First-principles data

With HSE06 on r2SCAN geometries, we obtain for an O atom (neighbours Zn at 1.92 Å (which has 4 O), Zn at 2.08 Å (4 O), In at 2.16 Å (5 O), In at 2.28 Å (5 O); 3.24 Å from the defect) at an O vacancy (charge +2; the missing O was bonded to 1 In, 1 Ga and 1 Zn; nearest metals In at 2.6 Å, Zn at 2.7 Å, Zn at 2.8 Å, Ga at 2.9 Å and In at 3.1 Å) in amorphous InGaZnO4 (cooled at 270 K/ps) (remark: such values missed their lab check; a learned potential made the glass; includes a lasting rearrangement of the glass; the sign means little, as η is near 1) a ¹⁷O quadrupole coupling constant (C_Q) of 2.45 MHz and a quadrupolar asymmetry of 0.94.